Within HISS+SOC, the tetragonal RuRh2Pt(100) surface (#139) (7.6 Å thin film) is found to have a work function of 5.29 eV.
The (101) surface of Nb4GaGe (P4/mcc) (4.0 Å film) was studied in r2SCAN+SOC, where its work function equals 4.28 eV.